First-principles data

Crystal  Symmetry  Case  Method  Remark  Result
ordered Hf1.5Ti1.5CN2  P3m1  zirconium substitutional on hafnium (Zr_Hf) (site 3 of 3), on 1 of 12 sublattice sites  r2SCAN meta-GGA  -  a-axis length 3.139 Å; c lattice constant 15.29 Å; average bond length at the dopant site (6 nearest neighbors) 2.268 Å; volumetric strain based on volume per atom 0.185 %
Co6Cu  C2/m  gold substitutional on cobalt (Au_Co) (next to 10 Co and 2 Cu), on 1 of 30 sublattice sites  DFT (PBEsol)  -  a-axis length 8.231 Å; b 2.475 Å; c lattice constant 7.418 Å; average bond length at the dopant site (12 nearest neighbors) 2.553 Å; volumetric strain based on volume per atom 1.896 %
RbCN5O2  P1  -  r2SCAN meta-GGA  -  a-axis length 5.162 Å; b 6.545 Å; c lattice constant 8.806 Å
Ca2BiSbO6  R-3  -  r2SCAN meta-GGA  -  a-axis length 5.875 Å; c lattice constant 14.13 Å
Hg2Zn2SeTe3  Pm  -  r2SCAN meta-GGA  -  a-axis length 7.635 Å; b 4.405 Å; c lattice constant 14.66 Å
TiSn4S8Se2  C2/m  -  r2SCAN+D3(BJ)  -  a-axis length 22.63 Å; b 3.639 Å; c lattice constant 8.671 Å; ρ_calc 4.503 g/cm3; avg. NN distance rNN 2.543 Å; β (conventional cell) 104.5 °
Ge4Sb4S5Te5  Cm  As substituting for S (site 3 of 5), 10% As  rVV10  -  a-axis length 35.33 Å; b 4.117 Å; c lattice constant 7.080 Å; average bond length at the dopant site (3 nearest neighbors) 2.612 Å; volumetric strain based on volume per atom 0.454 %
WAl4  Cm  molybdenum substitutional on tungsten (Mo_W) (10-fold site), on 1 of 6 sublattice sites  r2SCAN meta-GGA  -  a-axis length 5.242 Å; b 17.68 Å; c lattice constant 5.202 Å; average bond length at the dopant site (10 nearest neighbors) 2.657 Å; volumetric strain based on volume per atom -0.001 %
Mo6CdS8  R-3  selenium substitutional on sulfur (Se_S) (next to 1 Cd and 3 Mo), on 1 of 16 sublattice sites  r2SCAN meta-GGA  -  a-axis length 9.423 Å; c lattice constant 10.92 Å; average bond length at the dopant site (4 nearest neighbors) 2.517 Å; volumetric strain based on volume per atom 0.777 %
W3CrB4  Imm2  -  r2SCAN meta-GGA  -  a-axis length 3.073 Å; b 3.088 Å; c lattice constant 16.63 Å; ρ_calc 13.61 g/cm3; avg. NN distance rNN 2.063 Å; smallest interatomic separation 1.842 Å
In7GaAs8  I-4m2  Zn substituting for In (site 3 of 3), 1 in 14  DFT (PBEsol)  -  a-axis length 8.490 Å; c lattice constant 12.00 Å; average bond length at the dopant site (4 nearest neighbors) 2.442 Å; volumetric strain based on volume per atom -1.860 %
Mn3Fe4  R3  aluminum substitutional on iron (Al_Fe) (site 2 of 2), on 1 of 20 sublattice sites  r2SCAN meta-GGA  doubtful: the cells may be in different spin or electronic states, so their differences needn't come from the stated change  a-axis length 11.06 Å; c lattice constant 2.514 Å; average bond length at the dopant site (8 nearest neighbors) 2.584 Å; volumetric strain based on volume per atom 13.27 %
pyrochlore-type lanthanum zirconate  -  germanium substitutional on oxygen (Ge_O) (next to 4 La), on 1 of 28 sublattice sites  r2SCAN meta-GGA  -  a-axis length 10.96 Å; volumetric strain based on volume per atom 3.945 %
SrMgRh4  F-43m  copper substitutional on rhodium (Cu_Rh), Cu doping level: 25%  r2SCAN meta-GGA  -  a-axis length 7.433 Å; average bond length at the dopant site (6 nearest neighbors) 2.589 Å; volumetric strain based on volume per atom -2.176 %
ZrRh5In4  P4/mmm  -  r2SCAN meta-GGA  -  a-axis length 3.275 Å; c lattice constant 15.61 Å; ρ_calc 10.57 g/cm3; avg. NN distance rNN 2.781 Å; smallest interatomic separation 2.774 Å
hexagonal niobium diboride  -  gallium substitutional on niobium (Ga_Nb), Ga doping level: 12.5%  r2SCAN meta-GGA  -  a-axis length 3.071 Å; c lattice constant 3.392 Å; average bond length at the dopant site (12 nearest neighbors) 2.452 Å; volumetric strain based on volume per atom 0.071 %
ordered ZrW0.5Mo1.5  R-3m  -  r2SCAN meta-GGA  -  a-axis length 5.362 Å; c lattice constant 13.22 Å
hexagonal perovskite Ba5Nb4O15  -  palladium substitutional on niobium (Pd_Nb) (3-fold site), on 1 of 4 sublattice sites  r2SCAN meta-GGA  -  a-axis length 5.777 Å; c lattice constant 11.81 Å; average bond length at the dopant site (3 nearest neighbors) 1.907 Å; volumetric strain based on volume per atom -1.209 %
Fe5Pt4Ni4  P-1  -  DFT (PBEsol)  -  a-axis length 3.614 Å; b 6.919 Å; c lattice constant 6.919 Å
ordered In0.5Ga0.25Al0.25P  Pm  -  r2SCAN meta-GGA  -  a-axis length 6.976 Å; b 4.012 Å; c lattice constant 13.31 Å
Sr3SiO5  P4/ncc  Mg substituting for Sr (6-fold site), 1 in 12  HSE06 hybrid DFT  -  a-axis length 7.092 Å; c lattice constant 10.50 Å; average bond length at the dopant site (6 nearest neighbors) 2.429 Å; volumetric strain based on volume per atom -0.698 %
Ga6AlN7  Cm  -  r2SCAN meta-GGA  -  a-axis length 13.80 Å; b 3.167 Å; c lattice constant 7.760 Å
Mg2FeTaO6  R3  -  r2SCAN meta-GGA  not the ground state  a-axis length 5.136 Å; c lattice constant 13.89 Å
ScBiFe2O6  Amm2  -  HSE06 hybrid DFT  not the ground state  a-axis length 6.686 Å; b 5.930 Å; c lattice constant 8.318 Å